With PET-OMat-S+D3(BJ) (machine-learned potential), we obtain for Ag1 Cu1 Sc2 Se4 [Cm] a formation energy per atom of -1.1 eV atom⁻¹.
With OFR2, we obtain for Nb1 Rh3 V2 [P4/mmm] (remark: doubtful: it includes the strain energy of another functional's geometry) a formation energy per atom of -0.4 eV atom⁻¹.
Calculations on fergusonite LaNbO₄ with optPBE-vdW (remark: doubtful) yield a formation energy per atom of -3.4 eV atom⁻¹.
Calculations on Al3 As2 In1 Sb2 [R3m] with LAK (remark: doubtful: it includes the strain energy of another functional's geometry) yield a formation energy per atom of -0.4 eV atom⁻¹.
Calculations on Ge2 S1 Se2 Te1 [P3m1] with rev-vdW-DF2 yield a formation energy per atom of -0.1 eV atom⁻¹.
With MS-PBEl, we obtain for Ca1 Pd2 Si2 Sr1 [P4mm] a formation energy per atom of -0.6 eV atom⁻¹.
With RPA@r2SCAN, we obtain for H1 Sb1 Sr1 [R3m] a formation energy per atom of -0.6 eV atom⁻¹.
Calculations on C1 Cd1 Ti2 [R3m] with rev-vdW-DF2 yield a formation energy per atom of -0.6 eV atom⁻¹.
With TPSS, we obtain for Rb3AuI2 [Immm] (remark: doubtful: it includes the strain energy of another functional's geometry) a formation energy per atom of -1.1 eV atom⁻¹.
With GGA-PBEsol, we obtain for TaTiRu3Co3 [P4mm] a formation energy per atom of -0.2 eV atom⁻¹.
Calculations on Nb1 Si6 Ti1 W1 [P2] with r²SCAN yield a formation energy per atom of -0.5 eV atom⁻¹.
With SevenNet-0 (machine-learned potential), we obtain for Mg1 O2 Sr1 [P3₁21] a formation energy per atom of -2.6 eV atom⁻¹.
With r²SCAN, we obtain for Al3 Ge1 Sc2 [R-3m] a formation energy per atom of -0.5 eV atom⁻¹.
With GGA-PBEsol, we obtain for In7As6Sb [R3m] a formation energy per atom of -0.2 eV atom⁻¹.
With WC, we obtain for Pt1 W1 [Pmma] (remark: doubtful: it includes the strain energy of another functional's geometry) a formation energy per atom of -0.3 eV atom⁻¹.
With AM05, we obtain for Al1 Hf2 Pt3 [R-3m] a formation energy per atom of -1.0 eV atom⁻¹.
With PET-OMat-S (machine-learned potential), we obtain for Ba1 Cu2 Ge2 Lu1 [P-3m1] a formation energy per atom of -0.5 eV atom⁻¹.
With HSE, we obtain for Al1 N6 Sc2 Y3 [C2/m] a formation energy per atom of -1.7 eV atom⁻¹.
Calculations on Al1 Na1 Se2 Sn1 Te2 [C2] with DFT-LDA yield a formation energy per atom of -0.5 eV atom⁻¹.
Calculations on Cu1 Rh1 [I4₁/amd] with DFT-LDA (remark: doubtful: it includes the strain energy of another functional's geometry) yield a formation energy per atom of 0.1 eV atom⁻¹.
With HSE, we obtain for F6 Li2 Sn1 [P-31m] a formation energy per atom of -2.9 eV atom⁻¹.
With DFT-LDA, we obtain for Al1 N1 Y3 [Pm-3m] a formation energy per atom of -1.1 eV atom⁻¹.
With DFT-LDA, we obtain for Al1 Mg1 O4 Sc1 [Imma] (remark: doubtful: it includes the strain energy of another functional's geometry) a formation energy per atom of -3.5 eV atom⁻¹.
With PET-OMat-S (machine-learned potential), we obtain for IrGe2 [Pnnm] a formation energy per atom of -0.2 eV atom⁻¹.